Q: What does rev-vdW-DF2 give for the band of the O-H stretch of hydrogen-bonded OH bonded to Si (the lower in wavenumber of 2 such; one mode per cell) at the reacting site before the step O-H* + O-Si(nPr)Cl2* → (O)2Si(nPr)Cl* + HCl (earlier: Si(nPr)Cl3 binds at O-H and loses Cl as HCl) on amorphous SiO2 with 4.1 OH per nm² (1.5 nm² cell) (remark: such values missed their lab check in r2SCAN+rVV10; one small patch, and a learned potential made the glass)?
A: The harmonic wavenumber is 3332 cm^-1.